Simulation summary

InGaO3 in R32 | MS2 | theoretical band gap 1.8 eV [experiment: InGaO3 (β-Ga2O3 type, C2/m): band gap = 3.3 eV (approximate)]